DFT results

Crystal; Space group; System; Functional; Result
tetragonal ordered ScNbSn0.25Ge0.75; I4mm, no. 107; -; PBEsol+DMFT; "largest persistent d-electron local moment in the paramagnet 0.090 μB; largest equal-time local magnetic moment of any d shell 1.727 μB; quasiparticle mass renormalisation 1.035"
V2In2N; R-3m; -; PBEsol+DMFT; "largest persistent d-electron local moment in the paramagnet 0.221 μB; largest equal-time local magnetic moment of any d shell 1.824 μB; quasiparticle mass renormalisation 1.273"
orthorhombic MgCr2O5 (magnesium chromium oxide); Cmcm, no. 63; -; PBEsol+DMFT; "largest persistent d-electron local moment in the paramagnet 1.857 μB; largest equal-time local magnetic moment of any d shell 2.305 μB"
tetragonal intermetallic TiRhCu2; I4/mmm, no. 139; -; PBEsol+DMFT; "largest persistent d-electron local moment in the paramagnet 0.080 μB; largest equal-time local magnetic moment of any d shell 1.604 μB; quasiparticle mass renormalisation 1.095"
TiSi3C4; R3m; at 8 GPa; PBEsol+DMFT; "largest persistent d-electron local moment in the paramagnet 0.000 μB; largest equal-time local magnetic moment of any d shell 1.472 μB"
monoclinic Hf2MoC3 (hafnium molybdenum carbide); C2/m, no. 12; -; PBEsol+DMFT; "largest persistent d-electron local moment in the paramagnet 0.093 μB; largest equal-time local magnetic moment of any d shell 1.740 μB; quasiparticle mass renormalisation 1.065"
SnTiS2Se2; P3m1; -; PBEsol+DMFT; "largest persistent d-electron local moment in the paramagnet 0.045 μB; largest equal-time local magnetic moment of any d shell 1.436 μB"
trigonal ZrV5N6 (zirconium vanadium nitride); P-3m1, no. 164; at the lattice parameters of ZrTi5N6; PBEsol+DMFT; "largest persistent d-electron local moment in the paramagnet 0.685 μB; largest equal-time local magnetic moment of any d shell 1.871 μB; quasiparticle mass renormalisation 1.841"